Simulation summary

HISS+SOC gives monoclinic ordered GeS<sub>0.2</sub>Se<sub>0.2</sub>Te<sub>0.6</sub> in Cm ((001) plane strained biaxially by -2%) a computed band gap of 0.68 eV.
DFT (r2SCAN) gives K2MoCl4Br2 in I4/mmm a largest spin moment on one atom of 1.501 μB.